Calculated properties

compound; case; functional; remark; result
reaction CH₃* → CH₂* + H* on Ru/Si-terminated CsCl-type RuSi(110); -; optB88-vdW//rev-vdW-DF2; not checked against measurements; reaction energy (each species adsorbed separately) 0.51 eV
Si-I; As substitutional (As(Si)), net charge +1 e; r²SCAN; "such values missed their lab check; one k-point can split like atoms by about 0.3 eV; the frozen core may make Si's shifts 10 to 20% too large"; "initial-state Si 2p binding-energy shift from the perfect crystal (mean over 4 atoms 2.4 Å from the defect's centre) 0.82 eV; initial-state Si 2p binding-energy shift from the perfect crystal (mean over 12 atoms 3.9 Å from the defect's centre) 0.32 eV"
carbon-depositing step CNH* → NH* + C* on mixed nickel/silicon-terminated NiSi(111); -; rev-vdW-DF2; "not checked against measurements; the surface itself rearranges"; reaction energy (each species adsorbed separately) -0.39 eV
monoclinic ZrO₂ of space group P21/c doped with Al at a 12.5% cation-site fraction and F at a 6.25% anion-site fraction; zero external stress, random alloy modelled by one Zr₂₈Al₄O₆₀F₄ SQS; r²SCAN+rVV10; not checked against measurements; "Hill bulk modulus 202 GPa; Hill shear modulus 84 GPa"
wurtzite AlN with 25% La on the cation sublattice; unstressed single-domain crystal, disorder represented by a single Al₃₆La₁₂N₄₈ quasirandom cell; GGA-PBEsol; not checked against measurements; "elastic constant C11 234 GPa; elastic constant C12 114 GPa; elastic constant C13 99 GPa; elastic constant C33 256 GPa; elastic constant C44 62 GPa"
clean Ru(0001) vs. amorphous TiO₂ with 4.1 OH/nm²; initial uptake of (2,4-dimethylpentadienyl)(ethylcyclopentadienyl)ruthenium with no inhibitor, partial pressure of the precursor: 10 Pa; transition-state theory on rev-vdW-DF2//r²SCAN+rVV10 (no better than guessing on published processes); "this method missed its lab check on sticking probabilities; first steps on ideal surfaces, not a film's selectivity; one patch of a glass that a learned potential made; the limits are for a further step that takes 1 s or no time; this approach missed its lab check on selectivity; uptake on Ru(0001) may be too high; uptake on TiO2 may be too low"; "lower limit of log10 of the uptake rate on Ru(0001) over that on TiO2 (150 °C) 2.2; upper limit of log10 of the uptake rate on Ru(0001) over that on TiO2 (150 °C) 6.8"
gaseous Bi(SH); name: (sulfanyl)bismuth; binary-encounter-Bethe (BEB) theory on Hartree-Fock orbitals with an ωB97M-V threshold; not checked against measurements; "total electron-impact ionization cross section at 50 eV 9.46 Å²; total electron-impact ionization cross section at 70 eV 9.18 Å²; total electron-impact ionization cross section at 100 eV 8.30 Å²; total electron-impact ionization cross section at 200 eV 5.94 Å²; total electron-impact ionization cross section at 500 eV 3.22 Å²; total electron-impact ionization cross section at 1000 eV 1.89 Å²"
non-crystalline In-Ga oxide of metal composition In:Ga = 1:5; "In atom (with a share of the trapped electrons; neighbours O at 2.11, 2.17, 2.28, 2.28 and 2.46 Å; nearest metal Ga at 2.81 Å; 2.15 Å from the defect) at an O vacancy (charge 0; the missing O was bonded to 1 In and 3 Ga; nearest metals Ga at 1.3 Å, In at 2.2 Å, Ga at 2.4 Å, Ga at 3.0 Å and In at 3.5 Å)"; r²SCAN; "such values missed their lab check, which had only other elements; a learned potential made the glass"; "quadrupole coupling C_Q of ¹¹⁵In 251 MHz; field-gradient asymmetry η 0.47"
[Cu(C₅H₇O₂)(H₂O)₄]+ in aqueous media; "octahedral, doublet, ligand bound by 2 carbonyl O; ligand, in any protonation state: acetylacetonate"; ωB97M-V/SMD//B3LYP-D4 with no outer waters; -; "HOMO energy -8.964 eV; LUMO energy (may be a diffuse state) -0.420 eV; continuum solvation energy -265.3 kJ/mol; dipole moment (about the center of mass) 4.35 D"
gaseous i-C4H10; name: isobutane; CCSD(T)//ωB97X-D3(BJ); -; "vertical ionization energy 11.71 eV; adiabatic ionization energy 10.41 eV"
adsorbed Sc(CH₃C(O)CHC(CH₂)O) on Al₃Sc(111) with mixed Al/Sc termination; -; rev-vdW-DF2; this method missed its lab check; formation energy (against Sc(s), CH4(g), H2O(g) and H2(g)) 2.39 eV
nitrogen vacancy near the Si₂N₂O/Si(001) interface; a-Si₂N₂O side, 3.2 Å from interface 2, site with 3 Si nearest neighbors; TASK; "one site in one model; shallow levels aren't counted"; "stable charge with the Fermi level at the VBM of Si 1 e; stable charge with the Fermi level at the CBM of Si -1 e"
reaction RuO(tmm)* → Ru(tmm)* + O* on Ru(0001); tmm: trimethylenemethane; optB88-vdW//rev-vdW-DF2; "the same calculation in rev-vdW-DF2 missed its lab check; the saddle has no imaginary mode on a rigid slab"; activation barrier from the adsorbed reactant 0.39 eV
single boron solute atom on a substitutional site 3.0 Å below the (100) surface of molybdenum; -; RPBE on rescaled rev-vdW-DF2 geometries; the same calculation in rev-vdW-DF2 missed its lab check on pure metals; "substitution energy (B taken from gaseous BH3 minus 3/2 H2, Mo returned to solid Mo) 0.82 eV; segregation energy (from the like site 4.6 Å deep, negative if this site is favored) -0.65 eV"
the second transition state in the aqueous cleavage of the Si-N bond of Si(NH2)2F-NHSiH3 (a cluster model of silicon nitride) by NH2OH (by its O); "3 further explicit waters, etchant at 1 mol/L, associative path; at this point: H transfer"; B3LYP-D4/C-PCM; -; "Si-N distance (bond to the leaving group) 1.743 Å; magnitude of the imaginary frequency 829 cm-1"
non-crystalline In-Zn oxide of metal composition In:Zn = 1:3; "Zn atom (bonded to 4 O; 3.13 Å from the defect) at an O vacancy (charge 0; the missing O was bonded to 2 In and 2 Zn; nearest metals In at 1.7 Å, Zn at 2.3 Å, In at 2.5 Å, Zn at 2.6 Å and Zn at 3.1 Å)"; r²SCAN; "not checked against measurements; a learned potential made the glass; it may ionize in a larger cell; includes a lasting rearrangement of the glass; with the core hole its sign may differ"; "initial-state Zn 1s binding-energy shift (relative to its element's mean in the defect-free film) -0.46 eV; initial-state Zn 1s binding-energy shift (relative to the same atom without the defect) -0.43 eV"